Computed values

HSE06 on r2SCAN+rVV10 geometries run on polar o-phase (Pca21) HfO2 (010) film with 6 layers of metal ions and vacuum on both sides, top and bottom surfaces each with 2 adsorbed HCl per 26 Å² cell, polar direction c (remark: not checked against measurements; sensitive to the arrangement of H) finished: absolute electrostatic potential energy difference between the vacuum regions on either side of the slab = 0.00 eV, ionisation energy minus that of the adsorbate-free film (taken from the bulk valence band edge, mean of both sides) = 0.95 eV